First-principles data

When the complex formed by substitutional Ti on the Hf site and substitutional Mg on the Hf site in polar orthorhombic hafnium oxide [Pca21] (in its lowest form at each charge) is calculated with HSE (remark: the pair may not be bound; the supercell may bias an open shell's anisotropy; its two charges lie on unlike sites or axes; not checked against measurements), the (-2/-3) charge transition level above the VBM at -1.5% hydrostatic volume change is 4.300 eV, the (-2/-3) charge transition level above the VBM at +1.5% hydrostatic volume change is 4.123 eV, the (-2/-3) charge transition level above the VBM at -2% biaxial strain in the (001) plane is 4.375 eV, the (-2/-3) charge transition level above the VBM at +2% biaxial strain in the (001) plane is 4.112 eV, the thermodynamic transition level ε(-2/-3) relative to the valence band maximum, uniaxial stress along [100] giving -1% strain is 4.196 eV and the thermodynamic transition level ε(-2/-3) relative to the valence band maximum, uniaxial stress along [100] giving +1% strain is 4.216 eV. When the complex formed by substitutional Hf on the Si site and substitutional C on the O site in α-quartz silica [P3221] (in its lowest form at each charge) is calculated with HSE (remark: depends on the cell's size; the pair may not be bound; the supercell may bias an open shell's anisotropy; its two charges lie on unlike sites or axes; not checked against measurements), the (+1/0) charge transition level above the VBM at -1.5% hydrostatic volume change is 3.054 eV, the (+1/0) charge transition level above the VBM at +1.5% hydrostatic volume change is 2.907 eV, the (+1/0) charge transition level above the VBM at -2% biaxial strain in the (001) plane is 3.057 eV, the (+1/0) charge transition level above the VBM at +2% biaxial strain in the (001) plane is 2.858 eV, the CTL (+1/0) from the valence band edge at -1% strain, [100] uniaxial loading, most favourable orientation is 3.023 eV and the CTL (+1/0) from the valence band edge at +1% strain, [100] uniaxial loading, most favourable orientation is 2.988 eV. We ran HSE on the complex formed by an interstitial H atom and substitutional Zn on the Al site in α-alumina [R-3c] (in its lowest form at each charge) (remark: the supercell may bias an open shell's anisotropy; not checked against measurements) and found that its (+1/0) charge transition level above the VBM at -1.5% hydrostatic volume change is 0.525 eV, its (+1/0) charge transition level above the VBM at +1.5% hydrostatic volume change is 0.590 eV, its (+1/0) charge transition level above the VBM at -2% biaxial strain in the (001) plane is 0.434 eV, its (+1/0) charge transition level above the VBM at +2% biaxial strain in the (001) plane is 0.497 eV, its CTL (+1/0) from the valence band edge at -1% strain, [100] uniaxial loading, most favourable orientation is 0.532 eV and its CTL (+1/0) from the valence band edge at +1% strain, [100] uniaxial loading, most favourable orientation is 0.545 eV. We ran HSE on the complex formed by a vacancy on the O sublattice and substitutional Ga on the Zr site in monoclinic zirconia (in its lowest form at each charge) (remark: its two charges lie on unlike sites or axes; not checked against measurements) and found that its (+1/-1) charge transition level above the VBM at -1.5% hydrostatic volume change is 3.799 eV, its (+1/-1) charge transition level above the VBM at +1.5% hydrostatic volume change is 3.758 eV, its (+1/-1) charge transition level above the VBM at -2% biaxial strain in the (001) plane is 3.909 eV, its (+1/-1) charge transition level above the VBM at +2% biaxial strain in the (001) plane is 3.738 eV, its thermodynamic transition level ε(+1/-1) relative to the valence band maximum, uniaxial stress along [100] giving -1% strain is 3.803 eV and its thermodynamic transition level ε(+1/-1) relative to the valence band maximum, uniaxial stress along [100] giving +1% strain is 3.742 eV. When the complex formed by substitutional Ta on the Hf site and substitutional La on the Zr site in ordered Hf0.5Zr0.5O2 [Pc] (an ordered alloy, in its lowest form at each charge) is calculated with HSE (remark: the supercell may bias an open shell's anisotropy; not checked against measurements), the (0/-1) charge transition level above the VBM at -1.5% hydrostatic volume change is 4.848 eV, the (0/-1) charge transition level above the VBM at +1.5% hydrostatic volume change is 4.778 eV, the (0/-1) charge transition level above the VBM at -2% biaxial strain in the (001) plane is 4.855 eV, the (0/-1) charge transition level above the VBM at +2% biaxial strain in the (001) plane is 4.807 eV, the thermodynamic transition level ε(0/-1) relative to the valence band maximum, uniaxial stress along [100] giving -1% strain is 4.774 eV and the thermodynamic transition level ε(0/-1) relative to the valence band maximum, uniaxial stress along [100] giving +1% strain is 4.839 eV. We ran HSE on the complex formed by a vacancy on the Ge sublattice and substitutional Hf on the Ge site in alpha-quartz germanium dioxide (in its lowest form at each charge) (remark: the supercell may bias an open shell's anisotropy; depends on the cell's size; not checked against measurements) and found that its (0/-1) charge transition level above the VBM at -1.5% hydrostatic volume change is 2.891 eV, its (0/-1) charge transition level above the VBM at +1.5% hydrostatic volume change is 2.737 eV, its (0/-1) charge transition level above the VBM at -2% biaxial strain in the (001) plane is 3.179 eV, its (0/-1) charge transition level above the VBM at +2% biaxial strain in the (001) plane is 2.432 eV, its CTL (0/-1) from the valence band edge at -1% strain, [100] uniaxial loading, most favourable orientation is 2.865 eV and its CTL (0/-1) from the valence band edge at +1% strain, [100] uniaxial loading, most favourable orientation is 2.715 eV. When a tellurium divacancy in zinc telluride (in its lowest form at each charge) is calculated with HSE (remark: not checked against measurements), the (+2/0) charge transition level above the VBM at -1.5% hydrostatic volume change is 1.048 eV, the (+2/0) charge transition level above the VBM at +1.5% hydrostatic volume change is 1.248 eV, the charge transition level ε(+2/0) relative to the VBM at -2% biaxial strain in the (001) plane, most favorable defect orientation is 0.907 eV, the CTL (+2/0) from the valence band edge at -1% strain, [110] uniaxial loading, most favourable orientation is 1.055 eV and the CTL (+2/0) from the valence band edge at +1% strain, [110] uniaxial loading, most favourable orientation is 1.152 eV. We ran HSE on C on Si's site next to interstitial Co in diamond cubic Si [Fd-3m] (in its lowest form at each charge) (remark: the pair may not be bound) and found that its (+1/0) charge transition level above the VBM at -1.5% hydrostatic volume change is 0.490 eV, its (+1/0) charge transition level above the VBM at +1.5% hydrostatic volume change is 0.574 eV, its charge transition level ε(+1/0) relative to the VBM at -2% biaxial strain in the (001) plane, most favorable defect orientation is 0.247 eV, its charge transition level ε(+1/0) relative to the VBM at +2% biaxial strain in the (001) plane, most favorable defect orientation is 0.377 eV, its CTL (+1/0) from the valence band edge at -1% strain, [110] uniaxial loading, most favourable orientation is 0.396 eV and its CTL (+1/0) from the valence band edge at +1% strain, [110] uniaxial loading, most favourable orientation is 0.495 eV. When the complex formed by substitutional Zn on the Al site and substitutional C on the N site in aluminum nitride (in its lowest form at each charge) is calculated with HSE (remark: the spin is unsure; not checked against measurements), the (0/-1) charge transition level above the VBM at -1.5% hydrostatic volume change is 1.502 eV, the (0/-1) charge transition level above the VBM at +1.5% hydrostatic volume change is 1.482 eV, the (0/-1) charge transition level above the VBM at -2% biaxial strain in the (001) plane is 1.618 eV, the (0/-1) charge transition level above the VBM at +2% biaxial strain in the (001) plane is 1.350 eV, the thermodynamic transition level ε(0/-1) relative to the valence band maximum, uniaxial stress along [100] giving -1% strain is 1.528 eV and the thermodynamic transition level ε(0/-1) relative to the valence band maximum, uniaxial stress along [100] giving +1% strain is 1.471 eV. We ran HSE on In on Ga's site next to a vacancy of O in β-Ga2O3 [C2/m] (in its lowest form at each charge) (remark: the pair may not be bound; its two charges lie on unlike sites or axes; not checked against measurements) and found that its (+2/0) charge transition level above the VBM at -1.5% hydrostatic volume change is 2.532 eV, its (+2/0) charge transition level above the VBM at +1.5% hydrostatic volume change is 2.681 eV, its (+2/0) charge transition level above the VBM at -2% biaxial strain in the (001) plane is 2.483 eV, its (+2/0) charge transition level above the VBM at +2% biaxial strain in the (001) plane is 2.670 eV, its thermodynamic transition level ε(+2/0) relative to the valence band maximum, uniaxial stress along [100] giving -1% strain is 2.635 eV and its thermodynamic transition level ε(+2/0) relative to the valence band maximum, uniaxial stress along [100] giving +1% strain is 2.578 eV.